Simulation summary

We ran DFT-PBEsol on VPt4 (I4/m, tetragonal) and found that its softest optical mode frequency at q = 0 (negative if unstable) is 105.0 cm⁻¹.
When SrCo2Sb2 (I4/mmm, tetragonal) is calculated with PET-OMat-S (machine-learned potential), the softest optical mode frequency at q = 0 (negative if unstable) is 66.65 cm⁻¹.
We ran DFT (r2SCAN) on Ir6NiGa5 (Immm) (remark: doubtful) and found that its softest optical mode frequency at q = 0 (negative if unstable) is 79.51 cm⁻¹.
We ran DFT-PBEsol on InGaNAs (P3m1, trigonal) and found that its softest optical mode frequency at q = 0 (negative if unstable) is 67.46 cm⁻¹.
We ran SevenNet-l3i5 (machine-learned potential) on TiMnRh2 (P4/mmm, tetragonal) and found that its softest optical mode frequency at q = 0 (negative if unstable) is 73.41 cm⁻¹.
We ran PET-OMAD-S (machine-learned potential) on PtCu6 (R-3, rhombohedral) and found that its softest optical mode frequency at q = 0 (negative if unstable) is 114.2 cm⁻¹.
When Zn5SSe3Te (R3m, rhombohedral) is calculated with MACE-MPA-0 (machine-learned potential), the softest optical mode frequency at q = 0 (negative if unstable) is 31.80 cm⁻¹.
When Hf2TiMoN2 (Amm2, orthorhombic) is calculated with PET-OMAD-S (machine-learned potential), the softest optical mode frequency at q = 0 (negative if unstable) is 100.8 cm⁻¹.
We ran DFT-PBEsol on Ba3Au4Cu2 (C2/m, monoclinic) and found that its softest optical mode frequency at q = 0 (negative if unstable) is 39.51 cm⁻¹.
We ran PET-OMat-S+D3(BJ) (machine-learned potential) on BaSeS (Cmcm) and found that its softest optical mode frequency at q = 0 (negative if unstable) is 11.58 cm⁻¹.
When ScInTe2 (R-3m, rhombohedral) is calculated with DFT (r2SCAN), the softest optical mode frequency at q = 0 (negative if unstable) is 48.92 cm⁻¹.
We ran DFT-PBEsol on Mg3Au2Zn4 (C2/m) and found that its softest optical mode frequency at q = 0 (negative if unstable) is 59.23 cm⁻¹.